Calculated properties

Sn$_2$ZnMgO$_6$ (space group R3); r2SCAN, at 300 K with vibrations; phonon-corrected volume V at 300 K from the r2SCAN meta-GGA 11.48 Å³/atom
LaAsS (space group Pnma); r2SCAN, at 300 K with vibrations; phonon-corrected volume V at 300 K from the r2SCAN meta-GGA 24.32 Å³/atom
ZrSc$_2$N$_3$ (space group Immm); r2SCAN, at 300 K with vibrations; phonon-corrected volume V at 300 K from the r2SCAN meta-GGA 11.69 Å³/atom
Bi$_4$As$_3$Se (space group Pm); r2SCAN+rVV10, at 300 K with vibrations; phonon-corrected volume V at 300 K from the r2SCAN meta-GGA 28.10 Å³/atom
CaZrBi (space group P4/nmm); r2SCAN+rVV10, at 300 K with vibrations; phonon-corrected volume V at 300 K from the r2SCAN meta-GGA 27.84 Å³/atom
Hf$_2$ScN$_3$ (space group P$\bar{3}$m1); r2SCAN, at 300 K with vibrations; phonon-corrected volume V at 300 K from the r2SCAN meta-GGA 11.61 Å³/atom
zinc-blende GaSb (space group F-43m); r2SCAN+rVV10, at 300 K with vibrations; phonon-corrected volume V at 300 K from the r2SCAN meta-GGA 28.61 Å³/atom
TiNb2C2 (space group R-3m); r2SCAN, at 300 K with vibrations; phonon-corrected volume V at 300 K from the r2SCAN meta-GGA 12.63 Å³/atom